Simulation summary

formula  space group  functional  result
monoclinic Na2PtIr2S6  C2/m, No. 12  r²SCAN  iridium electric field gradient (Vzz) 11.0 ×10²¹ V/m²; ηQ(Ir) 0.20
tetragonal Er2Au2Sn  P4_2/mnm, No. 136  r²SCAN  gold electric field gradient (Vzz) -9.17 ×10²¹ V/m²; ηQ(Au) 0.74; magnitude of e²qQ/h at the Au site 121 MHz; highest pure quadrupole resonance frequency of gold 65.9 MHz
tetragonal Zr2MnAu  P4/mmm, No. 123  r²SCAN  gold electric field gradient (Vzz) -22.5 ×10²¹ V/m²; ηQ(Au) 0.00; magnitude of e²qQ/h at the Au site 298 MHz; highest pure quadrupole resonance frequency of gold 149 MHz
monoclinic SnIrSe4  C2/m, No. 12  r2SCAN+rVV10  iridium electric field gradient (Vzz) -10.3 ×10²¹ V/m²; ηQ(Ir) 0.14; magnitude of e²qQ/h at the Ir site 204 MHz; highest pure quadrupole resonance frequency of iridium 102 MHz